(114)-oriented Cd2Pd5Th surface (P4/mmm, no. 123) by RPBE => WF 4.05 eV
BaPtSi (P213) by DFT-r2SCAN => formation energy -1.08 eV atom⁻¹